Q: What does GGA-PBEsol give for a Sb substitutional on Si in Sn2Ge5Si (No. 156) (1-in-4 replacement) (remark: doubtful)?
A: The substitution energy E_sub is 0.25 eV.